r2SCAN+U predicts that Li$_{2}$MnCl$_{6}$ in P2$_{1}$/c has a Curie temp. of 19 K, a mean-field ordering temperature of 24 K, a Curie-Weiss temperature θ$_{CW}$ of 24 K, a spin-wave bandwidth of 5.8 meV, a spin stiffness D of 30 meV Å² and an A$_{ex}$ of 0.18 pJ/m.

r²SCAN gives TiMoAs$_{4}$ in Cm a stiffness matrix element C$_{11}$ of 315 GPa, a stiffness matrix element C$_{12}$ of 54.6 GPa, a stiffness matrix element C$_{13}$ of 58.5 GPa, a stiffness matrix element C$_{22}$ of 224 GPa, a stiffness matrix element C$_{23}$ of 73.7 GPa and a stiffness matrix element C$_{33}$ of 243 GPa.

r²SCAN gives Pd$_{6}$Ag$_{5}$Al in Cmmm a cell volume per atom of 15.8 Å3/atom.

r²SCAN gives La$_{4}$RuZn in F$\bar{4}$3m a free-carrier plasma energy without interband screening of 1.52 eV, a lowest-energy plasmon of 10.66 eV, a plasmonic FOM (−Re ε/Im ε) at 633 nm of 0.35, an opaque-surface solar absorptance α$_{sol}$ of 35 %, a visible light transmittance of a 10 nm film of 21 % and an avg. Im ε$_{inter}$ for λ from 800 to 2500 nm of 60.

r2SCAN+rVV10 predicts that C$_{24}$H$_{16}$Mo$_{3}$N$_{4}$O$_{9}$ in C2 has an average electron effective mass of 26.00 m0.

r²SCAN predicts that CaZnGa in C2/m has a free-carrier plasma energy without interband screening of 4.26 eV, a lowest unscreened intraband plasma energy over electric-field directions of 3.53 eV, a lowest-energy plasmon of 12.77 eV, a plasmonic FOM (−Re ε/Im ε) at 633 nm of 0.02, an opaque-surface solar absorptance α$_{sol}$ of 42 % and a visible light transmittance of a 10 nm film of 19 %.

r2SCAN+rVV10 gives CuIn$_{5}$Te$_{8}$ in P$\bar{4}$2m a cell volume per atom of 34.1 Å3/atom.

r²SCAN predicts that La$_{3}$Cu$_{2}$Si$_{4}$ in C2/m has a Bader partial charge averaged over La sites of 1.49 e, a Bader partial charge averaged over Cu sites of -0.57 e and a Bader partial charge averaged over Si sites of -0.84 e.

r²SCAN gives Mg$_{2}$ZrRh in I4/mmm a Zr 4d projected DOS at the Fermi level (states/eV per Zr atom) of 0.98 and a Rh 4d projected DOS at the Fermi level (states/eV per Rh atom) of 0.30.

r2SCAN shifted to the HSE06 gap gives TlPbF3 in R3c a real part of the refractive index at 589 nm with the electric field perpendicular to c of 1.89 and a refractive index along the c axis at 589 nm of 1.97.

r²SCAN predicts that CuCmO2 in R-3m has a Cm-site μ$_{spin}$ magnitude (incl. SO coupling) of 6.22 μB.

r2SCAN+rVV10 gives Rb2LiAsS4 in Fddd a cell volume per atom of 27.9 Å3/atom.

r2SCAN+rVV10 gives BaSn$_{2}$Sb$_{2}$ in R$\bar{3}$m a Bader partial charge averaged over Ba sites of 1.26 e, a Bader partial charge averaged over Sn sites of 0.33 e and a Bader partial charge averaged over Sb sites of -0.95 e.

r²SCAN predicts that Zr2MnPt in P4/mmm has a mean Bader atomic volume of zirconium of 15.4 Å3, a mean Bader atomic volume of manganese of 19.3 Å3 and a mean Bader atomic volume of platinum of 24.4 Å3.

r²SCAN predicts that Pr$_{2}$RhNpO$_{8}$ in P$\bar{1}$ has an average electron effective mass of 4.50 m0.

r²SCAN predicts that ZrFe$_{4}$Au in F$\bar{4}$3m has a net magnetic moment μ of 1.53 μB per atom.

r2SCAN+U predicts that NiWO$_{4}$ in C2/m has a VB effective density of states at room temperature of 2.8e+20 per cm³, a valence-band separation E$_{v1}$ − E$_{v2}$ within the VBM spin channel of 0.01 eV and an energy spacing ΔE between the α- and β-spin valence-band tops of 0.21 eV.

HSE predicts that Tl3YPu2S6 in C2/m has a calculated energy gap of 2.51 eV.

r²SCAN gives MgIrIn in P4$_{2}$/mmc a modulus of rigidity (G) of 57.8 GPa, a Young's modulus of 148 GPa, a Poisson's ratio σ of 0.28, a theoretical density of 8.99 g cm⁻³, a bulk modulus under hydrostatic loading of 111 GPa and an A$_{U}$ of 0.75.

r²SCAN predicts that CaNi$_{6}$Sb$_{4}$ in P$\bar{6}$m2 has an imaginary part of the interband dielectric function at 0.5 eV of 87, an imaginary part of the interband dielectric function at 0.75 eV of 44, an imaginary part of the interband dielectric function at 1 eV of 29, an imaginary part of the interband dielectric function at 1.25 eV of 21, an imaginary part of the interband dielectric function at 1.5 eV of 18 and an imaginary part of the interband dielectric function at 2 eV of 13.

r²SCAN gives Na$_{5}$Nd$_{4}$Si$_{4}$O$_{16}$F in I$\bar{4}$ a m* of holes parallel to the (001) plane of 24 m0 and a hole eff. mass (c direction) of 6.1 m0.

r²SCAN gives Zr$_{2}$TiNi$_{2}$Pd$_{2}$As$_{4}$ in Pm a Pd 4d orbital occupancy per atom of 9.2, a DOS-weighted average of E − E$_{F}$ over occupied Pd 4d states of -3.66 eV, an As 4s orbital occupancy per atom of 1.6, a DOS-weighted average of E − E$_{F}$ over occupied As 4s states of -12.18 eV, an As 4p orbital occupancy per atom of 3.8 and a DOS-weighted average of E − E$_{F}$ over occupied As 4p states of -4.29 eV.

r²SCAN predicts that Sc2CoNi in Fm-3m has a net magnetic moment μ of 0.27 μB per atom.

r²SCAN predicts that Sr$_{2}$Ni$_{2}$In$_{3}$ in C2/m has a width of the energy range where the principal components of Re ε differ in sign of 0.00 eV and an avg. Im ε$_{inter}$ for λ from 800 to 2500 nm of 31.